Simulation summary

ωB97X-D3(BJ) predicts that the reactant complex of the gas-phase reaction HfCp2Cl2 + Si(OSiH3)3 → HfCp2Cl + SiCl(OSiH3)3 (doublet; second reactant: a molecular model of an E′ centre, which is a threefold Si with an unpaired electron; surface modeled: silica) has a Hf-Cl distance (bond that the reaction breaks) of 2.48 Å, a Hf-Cl Mayer bond order (bond that the reaction breaks) of 0.83, a Si-Cl distance (bond that the reaction forms) of 2.95 Å and a Si-Cl Mayer bond order (bond that the reaction forms) of 0.12.